Crystal  Space group  Theory  Result
NaFeO6Br  #149  DFT-HSE06  maximum spin magnetic moment on a single atom 1.831 μ_B
Tl2VF6  #225  PBEsol+SOC  maximum spin magnetic moment on a single atom 0.962 μ_B; largest orbital moment magnitude on any atom 0.068 μ_B